{"formula": "InAuAg2", "sg": "P4/mmm", "xc": "revTPSS", "computed bandgap [eV]": 0.00}
{"formula": "LaKTe2", "sg": "R-3m", "xc": "HSE06", "remark": "doubtful: it includes the strain energy of another functional's geometry", "ΔH_f [eV atom⁻¹]": -1.71}
{"formula": "K2NaSb", "sg": "F-43m", "xc": "PBEsol", "CBM effective mass [mₑ]": 0.10}
{"formula": "Cu4SrP2", "sg": "R-3m", "xc": "LDA", "remark": "doubtful: it includes the strain energy of another functional's geometry", "ΔH_f [eV atom⁻¹]": -0.43}
{"formula": "L12 FeNi3", "xc": "r2SCAN", "magnetization M [μ_B/atom]": 1.32, "experimental value": "saturation moment per atom = 1.22 μB (single crystal, 300 K, atomically ordered, volume magnetization)"}
{"formula": "CuSn", "sg": "Cmcm", "xc": "HSE06", "electronic DOS in a window of about ±0.2 eV centered on the Fermi energy [states/eV per atom]": 0.283, "mean Fermi speed [10⁵ m/s]": 12.25}
{"formula": "Y3SbBi2", "sg": "P-3m1", "xc": "r²SCAN+SOC", "electronic DOS in a window of about ±0.2 eV centered on the Fermi energy [states/eV per atom]": 0.139}
{"formula": "LuTaS4", "sg": "P2/c", "xc": "HSE03", "computed smallest direct gap [eV]": 1.689, "directional harmonic mean hole mass ⟨1/m_h*⟩⁻¹ [mₑ]": 0.454, "arithmetic mean of the Voigt and Reuss shear moduli [GPa]": 32.42, "Hill Young's modulus E_H [GPa]": 85.74, "isotropic Poisson ratio (VRH)": 0.322, "longitudinal acoustic velocity (polycrystalline average) [km/s]": 4.424}
{"formula": "Ti2Sn3C5", "sg": "P3m1", "xc": "GLLB-SC", "directional harmonic mean hole mass ⟨1/m_h*⟩⁻¹ [mₑ]": 0.405}
{"formula": "Ag5CuPt2La4", "sg": "Fmm2", "xc": "HSE06", "remark": "doubtful: the cell and its end members may not have kept one structure", "mixing enthalpy with respect to Pmm2 La2PtCu3 and Pmm2 La2PtAg3 [meV per atom]": 15.38}
{"formula": "SrYNO", "sg": "P4/mmm", "xc": "PBEsol", "remark": "without LO-TO splitting", "highest-frequency Γ mode without LO–TO splitting [1/cm]": 423}
{"formula": "GaTi3C", "sg": "Cmcm", "xc": "r²SCAN+SOC", "remark": "doubtful: it includes the strain energy of another functional's geometry", "ΔH_f [eV atom⁻¹]": -0.79}